Calculated properties

crystal  symmetry  system  functional  remark  result
Al2Ga2InP5  Imm2  (010) plane strained biaxially by -3.6%  revTPSS  -  electron effective mass 0.36 m_0
LuPO4 (lutetium phosphate)  P6422  -  DFT (PBEsol)  -  energy relative to the P6222 phase 0.00 meV/atom
CdMg2O4Zn  Pm  (001) plane strained biaxially by -0.8%  DFT (PBEsol)  -  d_max from Zn to its first coordination shell 2.011 Å; lattice strain Δd/d_0 of the (001) planes 0.881 %
C2NbTa  P3m1  in the unit cell of TaNbN2  DFT (PBE)  -  average distance from each atom to its closest neighbor 2.052 Å; average nearest-neighbor distance at the 4-coordinate C site 2.065 Å
WMoSe4  P-6m2  +4.5% biaxial strain in the (0001) plane, other dimensions held  PET-OMat-S+D3(BJ) (machine-learned potential)  -  strain energy 52.55 meV/atom; average in-plane stress (σ_xx + σ_yy)/2 (tensile > 0) 8.662 GPa
CuF4Sb  Cmmm  under 4 GPa  DFT (PBEsol)  doubtful  b lattice parameter 6.733 Å; unit-cell edge length c 3.650 Å; shortest Cu–neighbor distance in the first coordination shell 2.017 Å; d_max from Cu to its first coordination shell 2.231 Å
AsMn2O6Sb  R3m  -  MACE-MPA-0 (machine-learned potential)  -  V/N 13.5 Å³ per atom
AlBN2  P3m1  -  GW (G₀W₀@PBE)  -  calculated E_g 5.52 eV
CuRh  P-6m2  -  MACE-MPA-0 (machine-learned potential)  -  bulk elastic modulus 187 GPa
AsHf  Fm-3m  -  DFT (PBE)  -  mass density 10.58 g/cm^3; average distance from each atom to its closest neighbor 2.710 Å; a-axis lattice constant 5.419 Å; average nearest-neighbor distance at the 6-coordinate As site 2.710 Å
SnZn3  I4/mmm  -  PBE+D3  -  electronic DOS in a window of about ±0.2 eV centered on the Fermi energy 0.358 states/eV per atom; mean Fermi velocity ⟨v_F⟩ 13.56 10⁵ m/s
AuH4In  Cmmm  -  MACE-MPA-0 (machine-learned potential)  doubtful: it includes the strain energy of another functional's geometry  heat of formation 0.26 eV atom⁻¹